Calculated properties

La2NiAgZn in P21/m was studied in r²SCAN, where its calculated band-gap energy equals 0.00 eV.
Within HSE, the (110) surface plane of LiMgPtSb in F-43m (4.6 Å film) is found to have a calculated band-gap energy of 0.00 eV.
Within HSE, the (10-10) surface of Zr3Rh2AuAl3 in P-62m (12.5 Å film) is found to have a calculated band-gap energy of 0.00 eV.
Cd5SSeTe3 in Cm was studied in HSE, where its calculated band-gap energy equals 1.18 eV.
BaIr2PdGa4 in R-3m was studied in HSE, where its calculated band-gap energy equals 0.00 eV.
The (001) surface plane of perovskite InCrO3 (5.2 Å film) was studied in HSE (remark: not the ground state), where its calculated band-gap energy equals 2.13 eV.
A sheet of Sn3TeSe8 in R-3m (2 layers) was studied in sX-LDA, where its calculated band-gap energy equals 0.41 eV.
Within r²SCAN, the (100) surface plane of Ca2AsH in P4/nmm (8.7 Å film) is found to have a calculated band-gap energy of 1.65 eV.